Simulation summary

LaCuSi₂ (Cmcm, #63) / r2SCAN meta-GGA / formation enthalpy: -0.66 eV per atom